Simulation summary

Task: estimate the CCSD(T)//PBE0-D3(BJ) result for the gas-phase reaction Ru(C6H6)(chd) → Ru(chd) + C6H6 (chd: 1,3-cyclohexadiene) (remark: not checked against measurements).
Answer: BDE at 298 K 331.3 kJ/mol

Q: What does CCSD(T)//PBE0-D3(BJ) give for the gas-phase reaction IrCp(CO)(NMe3) → IrCp(NMe3) + CO (remark: not checked against measurements; a species has a lower, rearranged form)?
A: The BDE at 298 K is 276.6 kJ/mol.

Task: estimate the PBE0-D3(BJ) result for the gas-phase reaction BBr3(PH3) → BBr3 + PH3 (remark: this method missed its lab check).
Answer: BDE at 298 K 58.2 kJ/mol and entropy of reaction, ΔS$_{rxn}$ (T = 298 K, P = 1 bar) 150 J/(mol K)

Q: What does ωB97M(2)//PBE0-D3(BJ) give for the gas-phase reaction GeEtCl3 → GeEtCl2 + Cl?
A: The BDE at 298 K is 395.9 kJ/mol.

Task: estimate the r²SCAN-D4//PBE0-D3(BJ) result for the gas-phase reaction HfF(OH)3 → HfF(OH)2 + OH (remark: not checked against measurements).
Answer: BDE at 298 K 530.9 kJ/mol

Q: What does ωB97M(2)//PBE0-D3(BJ) give for the gas-phase reaction Ge(SiH3)Cl3 → GeCl3 + SiH3?
A: The BDE at 298 K is 301.6 kJ/mol.

Q: What does ωB97M(2)//PBE0-D3(BJ) give for the gas-phase reaction SeCl(OtBu) → SeCl + OtBu (remark: not checked against measurements)?
A: The BDE at 298 K is 244.8 kJ/mol.

Task: estimate the ωB97M(2)//PBE0-D3(BJ) result for the gas-phase reaction ZrF4(NHMe2) → ZrF4 + HNMe2 (remark: not checked against measurements).
Answer: BDE at 298 K 111.5 kJ/mol